Compound & System & Method & Shortest O-Ru distance (adsorbate O, surface Ru) [angstrom] & O-C bond length of the adsorbed species [angstrom] & C-H bond length of the adsorbed species [angstrom] \\
\hline
HCOO adsorbed on Ru(0001) precovered with 1.9 chd per nm² & 1.59 nm² cell, chd: 1,3-cyclohexadiene & rev-vdW-DF2 & 2.14 & 1.27 & 1.11 \\